Relaxed structures from a DFT study of interstitial Be at the As core of the 90° Shockley partial in GaAs (F-43m)

They can include metastable forms and reference structures, such as a clean host or a free molecule. Learned potentials proposed many of the starting structures, and made any amorphous part.

The defect in the dipole's cell (As288BeGa288, charge -1, net moment 1 μB), relaxed in r2SCAN:
577
Lattice="19.6274 -19.6999 0.0151 21.968 19.6999 -0.0305 0 0 16.0337" pbc="T T T"
As 20.439 -16.82 0.016
Ga 22.728 -15.987 0.015
As 15.676 -13.53 0.012
As 22.624 -13.531 0.01
Ga 17.999 -12.707 0.014
As 10.981 -10.268 0.023
As 17.968 -10.247 0.01
Ga 20.289 -9.429 0.007
As 20.325 -6.971 0.007
Ga 29.502 -6.199 0.008
Ga 8.6 -6.118 0.016
Ga 15.701 -6.141 0.002
Ga 22.644 -6.144 0.003
As 8.51 -3.66 0.017
As 15.829 -3.685 -0.002
As 22.768 -3.685 0.003
As 29.544 -3.749 -0.004
Ga 3.83 -2.862 0.014
Ga 18.189 -2.867 0.005
Ga 25.092 -2.856 -0.006
As 18.525 -0.423 0.007
As 38.22 -0.439 -0.014
Ga 1.169 0.427 0.028
Ga 20.848 0.422 0
As 35.443 2.831 0.003
As 21.126 2.873 -0.003
As 14.35 3.005 -0.01
Ga 30.587 3.629 0.023
Ga 23.455 3.71 -0.008
Ga 37.758 3.714 -0.01
Ga 16.631 3.756 -0.002
As 30.593 6.113 -0.001
As 16.703 6.19 -0.005
As 23.572 6.166 -0.007
Ga 32.939 6.936 0
Ga 18.996 6.993 -0.009
Ga 25.9 6.985 -0.008
As 19.023 9.438 -0.013
As 25.942 9.445 -0.009
Ga 14.436 10.19 -0.007
Ga 21.32 10.264 -0.013
Ga 28.268 10.269 -0.005
As 14.419 12.618 0.007
As 21.292 12.716 -0.019
As 28.248 12.732 -0.014
Ga 23.593 13.546 -0.016
As 23.496 16 -0.024
Ga 18.864 16.795 -0.024
Ga 31.861 -3.064 0.11
As 3.494 -0.409 0.083
Ga 7.917 0.403 0.056
Ga 13.877 0.623 0.273
As 32.385 -0.672 0.472
Ga 11.637 0.615 1.308
As 34.573 -0.626 1.727
Ga 12.178 -6.055 1.944
As 12.24 -3.571 1.853
Ga 39.355 0.463 1.933
As 10.962 2.937 1.896
Ga 8.702 7.025 1.945
As 16.986 -16.804 2.02
Ga 19.296 -15.976 2.023
As 19.171 -13.526 2.017
As 26.045 -13.495 1.989
Ga 14.46 -12.758 2.018
Ga 21.478 -12.705 2.013
As 14.461 -10.272 2.012
As 21.441 -10.251 2.009
As 28.301 -10.244 1.988
Ga 30.606 -9.484 2.001
Ga 9.815 -9.398 2.026
Ga 16.796 -9.437 2.016
Ga 23.744 -9.418 2.008
As 30.594 -7.056 2.012
As 16.839 -6.967 2.021
As 23.775 -6.967 2.007
As 9.83 -6.904 2.015
Ga 32.908 -6.358 2.048
Ga 19.177 -6.15 2.014
Ga 26.081 -6.15 2
As 5.037 -3.667 2.027
As 19.309 -3.69 2.02
As 26.181 -3.695 2.003
Ga 35.1 -3.044 1.95
Ga 21.65 -2.853 2.008
Ga 28.491 -2.9 2.01
Ga 14.681 -2.811 1.98
As 21.977 -0.405 1.998
As 28.75 -0.441 1.975
Ga 17.486 0.413 2.031
Ga 24.343 0.428 1.964
As 4.243 2.878 2.004
As 17.705 2.871 2.001
As 24.617 2.88 1.984
Ga 34.126 3.513 2
Ga 20.007 3.703 2.002
Ga 26.982 3.681 1.982
Ga 6.495 3.764 1.962
Ga 13.204 3.826 1.967
As 34.099 6.034 2.009
As 13.265 6.245 1.996
As 20.12 6.158 1.997
As 27.073 6.151 1.987
Ga 15.57 6.987 2.001
Ga 22.428 6.99 1.998
Ga 29.419 6.962 2.005
As 15.581 9.419 2.006
As 22.47 9.447 1.995
As 29.454 9.444 1.996
Ga 17.872 10.235 1.991
Ga 24.785 10.275 1.995
As 17.844 12.679 1.98
As 24.766 12.735 1.992
Ga 20.129 13.513 1.984
Ga 27.085 13.572 1.997
As 20.036 15.967 1.968
Ga 22.311 16.816 1.975
As 22.018 19.278 1.978
As 32.883 -3.955 2.102
Ga 7.357 -2.79 2.065
As 15.2 -0.4 2.059
Ga 4.677 0.432 2.073
As 31.665 2.78 2.075
As 7.054 -0.334 2.206
Ga 31.028 0.382 2.169
As 11.751 -0.361 3.634
Ga 11.193 -2.751 3.913
As 38.367 -0.472 3.947
Be 33.966 -0.294 3.874
Ga 9.855 3.812 3.925
As 9.845 6.243 3.94
As 20.447 -16.817 4.026
Ga 22.739 -15.984 4.026
As 15.669 -13.542 4.024
As 22.624 -13.532 4.017
Ga 17.998 -12.717 4.022
Ga 24.915 -12.701 4.009
As 10.976 -10.279 4.025
As 17.968 -10.26 4.016
As 24.876 -10.251 4.009
Ga 13.295 -9.4 4.007
Ga 20.289 -9.435 4.014
Ga 27.171 -9.437 3.998
As 20.329 -6.978 4.012
As 27.179 -6.996 4.007
As 13.32 -6.909 3.984
Ga 29.48 -6.227 4.017
Ga 15.675 -6.115 4.022
Ga 22.645 -6.141 4.01
Ga 8.676 -6.006 4.026
As 29.509 -3.79 4.026
As 36.261 -3.778 3.972
As 22.772 -3.687 4.008
As 15.773 -3.647 4.03
As 8.706 -3.497 4.032
Ga 3.799 -2.874 4.019
Ga 18.154 -2.851 4.017
Ga 25.093 -2.854 4.012
As 3.468 -0.417 4.021
As 25.389 -0.404 4.005
Ga 1.156 0.43 4.003
Ga 14.048 0.398 4.046
Ga 20.849 0.422 4.02
Ga 27.718 0.435 4.018
As 35.432 2.799 4.032
As 14.277 2.873 3.954
As 21.139 2.873 4
As 28.104 2.872 4.014
As 7.573 3.005 3.992
Ga 16.572 3.685 3.998
Ga 23.471 3.707 3.995
Ga 37.765 3.709 3.999
As 16.676 6.14 4.004
As 30.566 6.126 4.028
As 23.586 6.168 3.995
Ga 32.921 6.922 4.008
Ga 12.135 7.029 3.997
Ga 18.975 6.965 4.001
Ga 25.916 6.993 3.994
As 19.009 9.417 3.998
As 12.129 9.455 3.999
As 25.965 9.463 3.994
Ga 14.443 10.199 4.02
Ga 21.308 10.25 3.999
Ga 28.297 10.304 3.999
As 14.429 12.622 4.042
As 21.278 12.705 3.995
As 28.308 12.788 3.994
Ga 16.7 13.474 3.984
Ga 23.579 13.533 3.993
As 23.471 15.988 3.987
Ga 18.895 16.748 3.985
Ga 31.795 -3.055 4.09
As 18.504 -0.407 4.073
Ga 30.498 3.653 4.071
As 31.905 -0.622 4.167
Ga 8.084 0.618 4.291
Ga 36.232 0.49 4.376
Ga 10.317 0.608 5.331
As 10.939 2.933 5.906
As 16.974 -16.833 6.035
Ga 19.284 -15.99 6.033
As 19.164 -13.536 6.028
As 26.046 -13.492 6.025
Ga 14.451 -12.76 6.027
Ga 21.473 -12.712 6.023
As 14.458 -10.276 6.007
As 21.436 -10.255 6.019
As 28.311 -10.243 5.997
Ga 30.612 -9.456 6.014
Ga 9.813 -9.404 6.027
Ga 16.793 -9.447 6.017
Ga 23.74 -9.419 6.01
As 16.841 -6.982 6.01
As 23.77 -6.967 6.015
As 30.611 -7.027 6.02
As 9.828 -6.91 6.027
Ga 19.176 -6.16 6.013
Ga 12.173 -6.059 6.007
Ga 26.077 -6.146 6.013
As 5.01 -3.697 6.015
As 19.305 -3.703 6.008
As 26.178 -3.693 6.021
As 12.228 -3.57 6.004
Ga 35.174 -2.979 5.995
Ga 21.641 -2.865 6.008
Ga 28.486 -2.874 6.035
Ga 7.316 -2.811 6.014
As 34.792 -0.561 5.979
As 21.952 -0.417 6.013
As 28.79 -0.428 6.041
Ga 24.265 0.441 5.998
Ga 39.372 0.419 6.022
As 4.238 2.884 6.019
As 17.685 2.864 6.008
As 24.592 2.887 6.009
Ga 34.102 3.533 6.041
Ga 13.229 3.722 5.968
Ga 20.002 3.687 6.002
Ga 26.945 3.713 6.017
Ga 6.501 3.767 6.02
As 34.089 6.046 6.008
As 20.117 6.147 6.004
As 13.254 6.171 5.985
As 27.058 6.172 6.01
Ga 8.71 7.019 5.96
Ga 15.553 6.964 6.009
Ga 22.429 6.976 6.001
Ga 29.405 6.976 6.029
As 15.575 9.405 6.023
As 22.468 9.435 6.001
As 29.448 9.453 6.012
Ga 17.867 10.232 6.001
Ga 24.782 10.26 5.999
As 17.839 12.679 5.997
As 24.756 12.718 5.995
Ga 20.126 13.516 6.004
Ga 27.071 13.548 5.993
As 20.033 15.971 6.008
Ga 22.313 16.818 5.997
As 22.067 19.285 6.006
Ga 32.91 -6.259 6.053
As 32.912 -3.839 6.093
Ga 14.636 -2.783 6.056
As 6.766 -0.399 6.093
Ga 4.49 0.421 6.058
Ga 17.311 0.419 6.071
As 31.664 2.766 6.072
As 14.919 -0.332 6.197
Ga 31.169 0.324 6.276
As 10.205 -0.386 7.636
Ga 10.819 -2.775 7.912
Ga 9.871 3.781 7.926
As 20.441 -16.822 8.04
Ga 22.729 -15.988 8.034
As 15.662 -13.546 8.029
As 22.625 -13.532 8.027
Ga 17.986 -12.716 8.03
Ga 24.905 -12.67 8.017
As 10.971 -10.278 8.033
As 17.96 -10.257 8.026
As 24.875 -10.228 8.015
Ga 13.301 -9.432 8.014
Ga 20.281 -9.435 8.022
Ga 27.178 -9.427 8
As 13.349 -6.956 7.989
As 20.315 -6.978 8.023
As 27.193 -6.985 8.011
Ga 29.496 -6.201 8.021
Ga 8.598 -6.118 8.032
Ga 15.696 -6.147 8.017
Ga 22.631 -6.149 8.018
As 29.553 -3.763 8.026
As 36.246 -3.792 8.024
As 8.509 -3.66 8.034
As 15.824 -3.69 8.012
As 22.744 -3.694 8.02
Ga 3.828 -2.864 8.034
Ga 18.182 -2.872 8.017
Ga 25.058 -2.857 8.013
As 18.517 -0.427 8.017
As 25.321 -0.405 8.014
As 38.226 -0.439 7.988
Ga 20.834 0.422 8.005
Ga 27.637 0.432 7.981
Ga 35.903 0.391 8.025
As 35.408 2.811 8.018
As 7.629 2.885 8
As 21.124 2.871 8.013
As 28.087 2.864 8.022
As 14.354 3.004 8.005
Ga 23.454 3.708 8.017
Ga 37.73 3.697 8.006
Ga 16.635 3.752 8.013
As 30.562 6.112 8.039
As 9.839 6.216 7.958
As 16.707 6.187 8.013
As 23.572 6.165 8.013
Ga 32.913 6.923 8.014
Ga 12.136 6.995 7.985
Ga 18.999 6.994 8.008
Ga 25.9 6.985 8.02
As 12.131 9.427 7.99
As 19.023 9.441 8.008
As 25.941 9.445 8.012
Ga 14.429 10.22 8.023
Ga 21.321 10.261 8.007
Ga 28.269 10.264 8.02
As 14.405 12.657 8.05
As 21.291 12.714 8.006
As 28.248 12.728 8.007
Ga 16.69 13.472 8.006
Ga 23.592 13.542 8.003
As 23.494 15.996 8.001
Ga 18.86 16.797 8.006
Ga 31.84 -2.968 8.117
As 3.495 -0.411 8.108
Ga 1.171 0.425 8.072
Ga 7.917 0.403 8.075
Ga 30.495 3.63 8.07
As 32.23 -0.583 8.327
Ga 13.882 0.622 8.286
Ga 11.641 0.615 9.322
As 12.24 -3.572 9.868
As 34.672 -0.525 9.895
As 10.965 2.937 9.912
As 16.971 -16.825 10.031
Ga 19.275 -15.986 10.036
As 19.163 -13.534 10.03
As 26.047 -13.496 10.005
Ga 14.452 -12.76 10.037
Ga 21.47 -12.712 10.027
As 14.457 -10.274 10.026
As 21.434 -10.258 10.024
As 28.308 -10.243 10
Ga 30.62 -9.487 10.008
Ga 9.813 -9.4 10.041
Ga 16.791 -9.439 10.032
Ga 23.736 -9.427 10.022
As 30.614 -7.062 10.009
As 16.832 -6.971 10.036
As 23.762 -6.977 10.021
As 9.829 -6.905 10.03
Ga 19.169 -6.155 10.03
Ga 26.068 -6.164 10.013
Ga 12.177 -6.056 9.959
As 5.037 -3.666 10.046
As 19.291 -3.696 10.037
As 26.153 -3.712 10.011
Ga 21.625 -2.859 10.026
Ga 28.455 -2.911 10.011
Ga 35.119 -2.916 10.012
Ga 14.68 -2.812 9.996
As 28.683 -0.455 9.972
As 21.898 -0.407 10.036
Ga 17.488 0.409 10.048
Ga 24.226 0.44 10.017
Ga 39.305 0.423 10
As 4.243 2.877 10.022
As 17.706 2.866 10.018
As 24.593 2.883 10.025
Ga 34.119 3.532 10.034
Ga 20.007 3.699 10.022
Ga 26.962 3.695 10.039
Ga 6.495 3.764 9.979
Ga 13.207 3.826 9.982
As 34.086 6.046 10.011
As 13.266 6.246 10.011
As 20.121 6.155 10.014
As 27.064 6.16 10.028
Ga 8.705 7.026 9.959
Ga 15.571 6.989 10.015
Ga 22.428 6.989 10.018
As 15.581 9.423 10.02
As 22.471 9.446 10.014
As 29.454 9.437 10.026
Ga 17.872 10.241 10.014
Ga 24.784 10.277 10.016
As 17.841 12.685 10.012
As 24.766 12.737 10.011
Ga 20.123 13.525 10.007
Ga 27.085 13.573 10.015
As 20.026 15.976 10.002
Ga 22.302 16.818 9.999
As 21.992 19.275 10.005
Ga 32.894 -6.244 10.082
As 32.869 -3.814 10.145
Ga 7.357 -2.79 10.082
As 15.2 -0.401 10.075
Ga 4.675 0.431 10.097
As 31.67 2.735 10.08
Ga 29.417 6.951 10.052
As 7.053 -0.334 10.225
Ga 31.005 0.318 10.231
As 11.753 -0.361 11.649
Ga 11.194 -2.751 11.93
Ga 35.844 0.386 11.87
Ga 9.857 3.812 11.941
As 20.435 -16.822 12.04
Ga 22.728 -15.99 12.04
As 15.676 -13.543 12.033
As 22.616 -13.54 12.032
Ga 17.995 -12.716 12.033
Ga 24.907 -12.714 12.023
As 10.976 -10.272 12.04
As 17.968 -10.258 12.031
As 24.863 -10.268 12.023
Ga 27.159 -9.467 12.01
Ga 13.298 -9.395 12.021
Ga 20.287 -9.438 12.028
As 20.323 -6.981 12.028
As 27.157 -7.035 12.016
As 13.32 -6.905 12
Ga 29.466 -6.317 12.01
Ga 15.675 -6.113 12.039
Ga 22.636 -6.149 12.024
Ga 8.678 -6.007 12.042
As 29.46 -3.906 11.993
As 36.248 -3.753 12.013
As 22.751 -3.696 12.023
As 15.769 -3.646 12.049
As 8.708 -3.498 12.048
Ga 3.797 -2.87 12.037
Ga 18.149 -2.852 12.04
Ga 25.065 -2.868 12.015
As 3.456 -0.416 12.04
As 25.319 -0.416 12.017
As 38.198 -0.428 11.986
Ga 1.135 0.424 12.027
Ga 27.63 0.395 11.963
As 28.126 2.828 12.04
As 35.427 2.831 12.013
As 14.276 2.873 11.972
As 21.13 2.874 12.028
As 7.575 3.005 12.008
Ga 16.572 3.682 12.014
Ga 23.458 3.715 12.026
Ga 37.742 3.698 11.999
As 16.677 6.135 12.016
As 9.845 6.243 11.956
As 23.581 6.174 12.021
Ga 32.929 6.931 12.018
Ga 12.136 7.029 12.013
Ga 18.975 6.962 12.017
Ga 25.91 7.005 12.023
As 19.011 9.413 12.013
As 12.129 9.454 12.016
As 25.964 9.471 12.018
Ga 14.439 10.21 12.026
Ga 21.307 10.253 12.016
Ga 28.297 10.309 12.02
As 14.424 12.638 12.041
As 21.278 12.708 12.011
As 28.31 12.791 12.013
Ga 16.691 13.5 12.013
Ga 23.577 13.538 12.011
As 23.471 15.992 12.006
Ga 18.871 16.816 12
As 18.484 -0.407 12.105
Ga 14.049 0.398 12.064
Ga 20.819 0.425 12.065
Ga 30.562 3.58 12.091
As 30.586 6.08 12.064
Ga 31.685 -3.036 12.156
Ga 8.086 0.618 12.307
As 31.175 -0.633 12.613
Ga 10.319 0.608 13.347
As 28.907 -0.604 13.787
As 34.867 -0.459 13.921
As 10.939 2.933 13.923
As 16.962 -16.824 14.042
Ga 19.272 -15.992 14.044
As 19.161 -13.536 14.041
As 26.043 -13.495 14.041
Ga 14.501 -12.707 14.034
Ga 21.469 -12.717 14.039
As 21.431 -10.261 14.035
As 14.481 -10.238 14.023
As 28.308 -10.249 14.014
Ga 30.61 -9.469 14.036
Ga 9.817 -9.404 14.045
Ga 16.812 -9.425 14.033
Ga 23.733 -9.433 14.026
As 16.851 -6.965 14.028
As 23.757 -6.984 14.029
As 30.604 -7.041 14.038
As 9.83 -6.91 14.046
Ga 19.185 -6.151 14.032
Ga 26.064 -6.186 14.022
Ga 12.174 -6.057 14.025
As 5.012 -3.694 14.029
As 19.311 -3.697 14.029
As 26.136 -3.74 14.021
As 12.228 -3.569 14.023
Ga 28.441 -3.002 13.98
Ga 21.647 -2.861 14.031
Ga 35.092 -2.928 13.997
Ga 7.318 -2.81 14.03
As 21.961 -0.413 14.044
Ga 24.276 0.442 14.03
Ga 39.298 0.423 13.998
As 4.235 2.883 14.032
As 17.679 2.865 14.029
As 24.604 2.888 14.028
Ga 13.228 3.724 13.986
Ga 19.994 3.689 14.025
Ga 26.965 3.704 14.012
Ga 34.229 3.675 14.03
Ga 6.498 3.765 14.036
As 20.113 6.148 14.022
As 34.15 6.142 14.023
As 13.252 6.173 14.004
As 27.067 6.167 14.025
Ga 8.707 7.014 13.977
Ga 15.553 6.959 14.018
Ga 22.422 6.982 14.021
Ga 29.415 6.972 14.037
As 15.577 9.398 14.023
As 22.466 9.439 14.018
As 29.453 9.45 14.026
Ga 17.868 10.227 14.014
Ga 24.779 10.267 14.018
As 17.844 12.673 14.004
As 24.756 12.724 14.012
Ga 20.124 13.529 14.014
Ga 27.071 13.554 14.009
As 20.027 15.985 14.007
Ga 22.306 16.829 14.011
As 22.017 19.29 14.018
Ga 32.908 -6.287 14.057
As 32.879 -3.86 14.092
Ga 14.636 -2.782 14.077
As 6.767 -0.398 14.107
Ga 4.492 0.421 14.07
Ga 17.303 0.42 14.101
As 31.904 2.804 14.106
As 14.913 -0.331 14.22
Ga 32.595 0.411 14.285
As 10.205 -0.386 15.652
Ga 10.819 -2.775 15.93
Ga 27.873 0.428 15.928
Ga 35.915 0.404 15.942
Ga 9.869 3.78 15.943
Ga 24.906 -12.669 16.034
As 24.876 -10.227 16.033
Ga 13.311 -9.422 16.033
Ga 27.18 -9.427 16.018
As 27.197 -6.982 16.029
As 13.354 -6.948 16.009
As 36.245 -3.791 15.982
As 25.484 -0.411 15.962
As 7.627 2.885 16.016
As 28.174 2.868 15.99
As 9.836 6.215 15.977
Ga 12.133 6.995 16.006
As 12.127 9.427 16.017
Ga 16.694 13.464 16.003
